Simulation summary

Q: What does TPSS give for a neutral missing phosphorus atom (site 2 of 3) in Al5GaP6 in P-4m2 (supercell size: 48 atoms)?
A: The calculated E_LUMO − E_HOMO is 0.000 eV.

Task: estimate the r2SCAN meta-GGA result for a sheet of NbAsSe5.
Answer: unit-cell edge length a 3.602 Å, b-axis length 11.01 Å and height difference Δz between the highest and lowest atoms 7.554 Å

Q: What does DFT (PBEsol) give for Zn2CoMn in I4/mmm?
A: The E_form is 0.0 eV/atom.

Task: estimate the r2SCAN meta-GGA result for a neutral Mg vacancy in MgRh2Pt in P4/mmm (32-atom cell).
Answer: average DOS within approximately ±0.4 eV of the Fermi level 0.867 states/eV per atom

Task: estimate the DFT (PBEsol) result for the (001) surface of CsGaBr4 in Pnma (10.0 Å film).
Answer: γ_surf 0.0 J/m²

Q: What does r2SCAN meta-GGA give for a nitrogen dopant on a sulfur site (site 2 of 3) in PdTa2S6 in C2/m (on 1 of 18 sublattice sites)?
A: The average DOS within approximately ±0.4 eV of the Fermi level is 0.173 states/eV per atom.

Q: What does HSE06 hybrid DFT give for neutral rhodium on the gold site (next to 2 Au and 6 Bi) in Bi4Au2Rh in C2/m (28-atom supercell, elemental reference states) (remark: doubtful: it includes the strain energy of another functional's geometry)?
A: The formation enthalpy is -0.2 eV.

Task: estimate the HISS result for the (110) surface of B2PAs in I-42d (d_slab = 6.6 Å).
Answer: CBM depth below vacuum 4.6 eV

Q: What does MS0 give for the (10-10) surface of K2NaBi in P63/mmc (4.9 Å film)?
A: The CBM depth below vacuum is 1.6 eV.

Q: What does TM give for a neutral missing silicon atom (next to 6 Cu, 2 Hf and 1 Ti) in Cu4TiHf2Si4 in C2/m (supercell size: 33 atoms)?
A: The average DOS within approximately ±0.4 eV of the Fermi level is 0.469 states/eV per atom.

Q: What does HSEsol give for the (110) surface of AuScBaTe3 in Cmcm (d_slab = 4.2 Å) (remark: doubtful: the cells may differ in a second way, such as a distortion that only some of them made, so their differences needn't come from the stated change)?
A: The calculated bandgap energy is 1.2 eV.

Task: estimate the EAM (force field) result for Al3CuNi in R3m (remark: doubtful: it relaxed to a cell whose proportions differ from the given one's by over 8%).
Answer: frequency of the lowest Γ-point optical mode (negative values denote imaginary frequencies) 60.68 cm^-1